First-principles data

[ωB97M-V/SMD//B3LYP-D4] the aqueous cleavage of the Si-O bond of Si(OSiH3)F2-OSiH3 (a cluster model of SiO2) by F⁻, 2 further explicit waters, etchant at 1 mol/L, associative path (remark: this method missed its lab check): ΔG_PC relative to isolated reactants (T = 25 °C) = -17.6 kJ mol⁻¹